DFT results

Task: estimate the r2SCAN on HSE06 geometries result for Cu at the Ga position in monoclinic Ga2O3 (charge 0, spin 1, on the Ga site with 6 O at a mean 2.00 Å, about Cs symmetry, nucleus: Ga with 6 O at 1.94 to 2.08 Å, 3.04 Å from the atom with the most spin, mean of 2 alike) (remark: the isotropic part lacks core polarization; in a test radical the isotropic part was over 25% off the all-electron value).
Answer: isotropic ⁶⁹Ga hyperfine coupling a -17.6 MHz and axial ⁶⁹Ga hyperfine coupling b (A∥ = a + 2b) 0.45 MHz

Q: What does DD-PBE0 on HSE06 geometries give for the Zn-H pair (Zn_Ga–H_i) in InGaZnO4 in P2/m (Ga and Zn ordered in rows, charge +1, spin 1/2, about C1 symmetry, nucleus: Ga with 5 O at 1.85 to 2.14 Å, 1.94 Å from the atom with the most spin) (remark: the isotropic part lacks core polarization)?
A: The isotropic ⁶⁹Ga hyperfine coupling a is -67.1 MHz and the axial ⁶⁹Ga hyperfine coupling b (A∥ = a + 2b) is 0.98 MHz.

Task: estimate the HSE06 result for O on N's site next to a vacancy of Ga in wurtzite GaN in P63mc (charge 0, spin 1, about Cs symmetry, nucleus: Ga with 4 N at 1.87 to 1.99 Å, 3.3 Å from the atom with the most spin, mean of 2 alike) (remark: the ground state is unsure; the isotropic part lacks core polarization).
Answer: isotropic ⁶⁹Ga hyperfine coupling a -9.15 MHz and axial ⁶⁹Ga hyperfine coupling b (A∥ = a + 2b) -0.23 MHz

Q: What does DD-PBE0 on HSE06 geometries give for a Ga vacancy in cubic GaAs (charge -2, spin 1/2, about C3v symmetry, nucleus: Ga with 4 As at 2.45 to 2.46 Å, 6.21 Å from the atom with the most spin, mean of 3 alike) (remark: sensitive to the k-mesh; the isotropic part lacks core polarization)?
A: The isotropic ⁶⁹Ga hyperfine coupling a is 3.78 MHz and the axial ⁶⁹Ga hyperfine coupling b (A∥ = a + 2b) is 2.60 MHz.

Task: estimate the HSE06 result for a vacancy of Ga next to a vacancy of P in zinc-blende GaP in F-43m (charge -1, spin 1/2, about Cs symmetry, nucleus: Ga with 4 P at 2.36 to 2.38 Å, 3.71 Å from the atom with the most spin, mean of 2 alike) (remark: this charge is never the stable one; the isotropic part lacks core polarization).
Answer: isotropic ⁶⁹Ga hyperfine coupling a 29.5 MHz and axial ⁶⁹Ga hyperfine coupling b (A∥ = a + 2b) 2.09 MHz